Simulation summary

crystal	space group	system	theory	atomic spin population (Voronoi partitioning) [electrons]
diamond cubic Si	Fd-3m	interstitial vanadium atom paired with a substitutional Au atom, charge 0, spin 1, about C3v symmetry, nucleus: V with 9 Si at 2.46 to 2.75 Å and 1 Au at 2.58 Å, part of the defect and with the most spin	r2SCAN on HSE06 geometries	2.089